BaScAuS₃ (Cmcm, No. 63), neutral Au_S center (3-fold site), 36-atom cell, from the pure elements
functional: r2SCAN
formation energy: 3.07 eV

Ga₃Al₃PAs₅ (Pmm2, No. 25), neutral P_Al center (site 1 of 2), 24-atom cell, from the pure elements
functional: SOGGA
remark: doubtful: it includes the strain energy of another functional's geometry
formation energy: 2.42 eV

Fe₇Ir (I4/mmm, No. 139), neutral V_Ir center, 32-atom cell, Ir-rich
functional: PBEsol
formation energy: 2.38 eV

In₂GaAs₃ (Pm, No. 6), neutral V_In center (site 2 of 4), 24-atom cell, from the pure elements
functional: MACE-MPA-0 (machine-learned potential)
formation energy: 2.16 eV

Ge₃Bi₂S₆ (R3m, No. 160), neutral Biᵢ center, 33-atom cell, from the pure elements
functional: LDA
remark: doubtful: it includes the strain energy of another functional's geometry
formation energy: -0.45 eV

CdHg₂Zn₃Se₆ (Pmm2, No. 25), neutral V_Se center (site 3 of 6), 24-atom cell, from the pure elements
functional: PET-OMat-S (machine-learned potential)
formation energy: 1.37 eV

LiFePO4 (Cmcm), neutral Fe vacancy, 28-atom cell, from the pure elements
functional: r2SCAN
remark: doubtful
formation energy: 1.29 eV

TiTaNbIr (F4̄3m, No. 216), neutral V_Ta center, 32-atom cell, from the pure elements
functional: r²SCAN+SOC
formation energy: 3.10 eV

CaTiIr2Ge (I-4m2), neutral Ti vacancy, 25-atom cell, from the pure elements
functional: MS0
remark: doubtful: it includes the strain energy of another functional's geometry
formation energy: 3.14 eV

ZrRu₂Sn (P4/mmm, No. 123), neutral V_Sn center, 32-atom cell, from the pure elements
functional: r²SCAN+SOC
remark: doubtful
formation energy: 3.86 eV

Ba₂AgZn₃ (Fmmm, No. 69), neutral V_Ba center (next to 2 Ag and 10 Zn), 24-atom cell, from the pure elements
functional: r2SCAN
remark: doubtful: it includes the strain energy of another functional's geometry
formation energy: 2.31 eV

Y3Sc2InN6 (P4mm), neutral Sc-on-Y antisite (site 1 of 3), 48-atom cell, from the pure elements
functional: r²SCAN+D3(BJ)
formation energy: -0.35 eV

Mg4Pt2PdAu (R-3m), neutral Mg vacancy (14-fold site), 32-atom cell, from the pure elements
functional: rev-vdW-DF2
remark: doubtful: it includes the strain energy of another functional's geometry
formation energy: 2.54 eV

Pt3Ni (P-6m2), neutral Ni vacancy, 36-atom cell, Pt-rich
functional: PBEsol
formation energy: 1.12 eV

RbMg₄Sb₃ (R3̄m, No. 166), neutral Rbᵢ center, 32-atom cell, from the pure elements
functional: rSCAN
remark: doubtful: it includes the strain energy of another functional's geometry
formation energy: 1.88 eV

Pd12Sn3Bi (P4/mmm), neutral Bi-on-Sn antisite (site 1 of 2), 32-atom cell, from the pure elements
functional: rev-vdW-DF2
remark: doubtful: it includes the strain energy of another functional's geometry
formation energy: 1.29 eV

ScZr₄Ni₅Sn₅ (R3m, No. 160), neutral V_Zr center (site 4 of 4), 45-atom cell, from the pure elements
functional: HSE06
remark: doubtful: it includes the strain energy of another functional's geometry
formation energy: 5.47 eV

Ga₄PAs₂Sb (P4̄2m, No. 111), neutral As_Sb center, 32-atom cell, from the pure elements
functional: HSE06
formation energy: -0.70 eV

HfTaC2 (R-3m), neutral Ta vacancy, 28-atom cell, from the pure elements
functional: PET-OMat-S (machine-learned potential)
formation energy: 5.72 eV

PdNb₂Se₆ (C2/m, No. 12), neutral V_Se center (site 2 of 3), 27-atom cell, from the pure elements
functional: SevenNet-l3i5 (machine-learned potential)
remark: doubtful: it includes the strain energy of another functional's geometry
formation energy: 1.45 eV

W₅AlN₆ (P3m1, No. 156), neutral W_Al center, 48-atom cell, from the pure elements
functional: PBEsol
formation energy: 2.50 eV

Ta5B2P (Fmmm), neutral Ta vacancy (4-fold site), 32-atom cell, from the pure elements
functional: r2SCAN
formation energy: 3.01 eV

Mg₃Cu₈In (Cm, No. 8), neutral V_Cu center (site 6 of 6), 36-atom cell, from the pure elements
functional: BEEF-vdW
remark: doubtful: it includes the strain energy of another functional's geometry
formation energy: 0.70 eV

La₂Pt₄ZnGa₃ (P4̄m2, No. 115), neutral V_Ga center (5-fold site), 30-atom cell, from the pure elements
functional: r2SCAN
formation energy: 2.00 eV